Crystal & Space group & Method & Remark & Result \\
\hline
C4H10Sb & P-1, triclinic & r²SCAN+rVV10 shifted to the HSE06 gap & - & refractive index at 44° from [001] at a wavelength of 589 nm 1.83; refractive index at 589 nm for light polarized at 25° to b 1.89; index of refraction along a at a wavelength of 589 nm 4.03 \\
Zr6PtSe2 & P-62m, hexagonal & r²SCAN & - & unscreened free-carrier plasma energy ħω_p 2.96 eV; minimum Drude plasma frequency over polarization directions 1.55 eV; energy of the lowest plasmon mode 11.54 eV; plasmonic FOM (−Re ε/Im ε) at 633 nm 0.04; absorptance averaged over the solar spectrum in the opaque limit 40 %; T_lum (film thickness 10 nm) 19 % \\
double perovskite Ba2YReO6 & - & r²SCAN & - & d(log moment)/d(log volume) 0.07; bulk modulus −V(∂P/∂V) 154 GPa \\
Ag3Zn2F7 & I4/mmm & r²SCAN + SOC & - & bandgap (r2SCAN, SOC included) 1.61 eV \\
TlAgAcCl5 & C2/c, monoclinic & r²SCAN+rVV10 & - & energy above hull (E_hull) 142 meV atom⁻¹; atomisation energy per atom 3.82 eV/atom; density ρ 4.79 g/cm^3; formation enthalpy with spin-orbit coupling -1.802 eV/atom \\
K5Ni3N3 & P-62m & HSE & - & calculated band gap E_g 0.0 eV \\
K6CdBr8 & Fm-3m & r²SCAN+rVV10 & - & effective mass of electrons 0.52 m_e \\
Ce3NiPt2In3 & P-62m, hexagonal & r²SCAN & - & volume 23 Å³ per atom \\
Ca4RuIr2 & C2/m, monoclinic & r²SCAN & - & shortest Ru–Ir distance 2.45 Å; shortest Ca–Ir distance 2.95 Å \\
HgGa2Se2 & R-3m, rhombohedral & r²SCAN+rVV10 & - & density-of-states mass of conduction electrons 0.81 m_e; effective density of states for electrons at T = 300 K 1.8e+19 cm^-3; energy separation to the next conduction band 0.17 eV; hole effective mass m_p* 0.36 m_e; effective hole mass for density of states calculations 1.0 m_e; effective valence band density of states (300 K) 2.6e+19 cm^-3 \\
BeThN2 & Cmcm, orthorhombic & r²SCAN & - & EFG V_zz (Be) -0.45 ×10²¹ V/m²; beryllium electric field gradient (EFG) asymmetry parameter 0.67; unsigned quadrupole coupling constant (QCC) of Be 0.574 MHz; Be NQR frequency ν_NQR (highest line) 0.308 MHz; EFG V_zz (Th) -8.40 ×10²¹ V/m²; thorium electric field gradient (EFG) asymmetry parameter 0.92 \\
orthorhombic barium metasilicate & - & r²SCAN & - & second-order elastic constant C44 20.0 GPa; second-order elastic constant C55 29.7 GPa; second-order elastic constant C66 47.5 GPa \\
Sc2Fe3Ga4 & Fmmm, orthorhombic & r²SCAN & - & average volume of scandium atoms by Bader partitioning 11.4 Å³; average volume of iron atoms by Bader partitioning 14.5 Å³; average volume of gallium atoms by Bader partitioning 18.1 Å³ \\
CePrBr5 & P2_1/m, monoclinic & r²SCAN+rVV10 shifted to the HSE06 gap & 4f levels left out & calculated energy difference ΔE (absorption onset minus band gap) 0.56 eV; photon energy hν at the 10 per micron onset of direct absorption 1.39 eV; 589 nm absorption coefficient due to k-conserving transitions 17 per μm; ideal solar cell efficiency for a 0.5 μm thick absorber with direct absorption only 14.9 % \\
HfNbMoZn & P4mm & r²SCAN & - & volume 17 Å³ per atom \\
Sr2PtGa3 & Pmm2, orthorhombic & r²SCAN & - & mean net atomic charge of Sr from Bader analysis 1.40 e; mean net atomic charge of Pt from Bader analysis -1.47 e; mean net atomic charge of Ga from Bader analysis -0.44 e \\
Mg2Pt2Ga3 & C2/m, monoclinic & r²SCAN & - & interband contribution to ε_2 at 0.5 eV 42; interband contribution to ε_2 at 0.75 eV 29; interband contribution to ε_2 at 1 eV 28; interband contribution to ε_2 at 1.25 eV 22; interband contribution to ε_2 at 1.5 eV 20; interband contribution to ε_2 at 2 eV 18 \\
Eu2RhAl4Ge2 & I4/mmm & r²SCAN & - & number of electrons in occupied 5d states per Eu atom 1.8; DOS-weighted average of E − E_F over occupied Eu 5d states -2.88 eV; number of electrons in occupied 4f states per Eu atom 6.8; DOS-weighted average of E − E_F over occupied Eu 4f states -0.42 eV; number of electrons in occupied 4d states per Rh atom 8.5; DOS-weighted average of E − E_F over occupied Rh 4d states -3.34 eV \\
Y2Pd5Cu5 & Pmmm, orthorhombic & r²SCAN & - & absorption cross section per particle volume (C_abs/V) for a small sphere immersed in water, 400 to 700 nm 17 μm²/μm³; absorption cross section per particle volume (C_abs/V) for a small sphere immersed in water, 700 to 1350 nm 4.0 μm²/μm³ \\
ZnNi2F6 & P4_2/mnm, tetragonal & r²SCAN+U shifted to the HSE06 gap & - & refractive index n (λ → ∞) 1.54; high-frequency relative permittivity 2.38; refractive index at a wavelength of 589 nm 1.55; long-wavelength Δn 0.028; optical anisotropy Δn (589 nm) 0.029; V_d 69 \\
NaSrCeF6 & P3, trigonal & r²SCAN+U & - & volume 14 Å³ per atom \\
Cu2C5NH4SCl & Pc & r²SCAN shifted to the HSE06 gap & - & refractive index n at 35° from [100] (λ = 589 nm) 1.93; refractive index at 32° from [001] at a wavelength of 589 nm 2.13; real part of the refractive index for E ∥ b at 589 nm 2.40 \\
BaCaCo2Fe2O7 & P1, triclinic & r²SCAN+U shifted to the HSE06 gap & - & calculated energy difference ΔE (absorption onset minus band gap) 0.59 eV; photon energy hν at the 10 per micron onset of direct absorption 4.00 eV; 589 nm absorption coefficient due to k-conserving transitions 0.00 per μm; ideal solar cell efficiency for a 0.5 μm thick absorber with direct absorption only 7.3 % \\
RbTbIn2I6 & R3, rhombohedral & r²SCAN+rVV10 shifted to the HSE06 gap & 4f levels left out & photon energy hν at the 1 per micron onset of direct absorption 3.20 eV; calculated energy difference ΔE (absorption onset minus band gap) 0.10 eV; photon energy hν at the 10 per micron onset of direct absorption 3.42 eV; 589 nm absorption coefficient due to k-conserving transitions 0.00 per μm; ideal solar cell efficiency for a 0.5 μm thick absorber with direct absorption only 2.7 % \\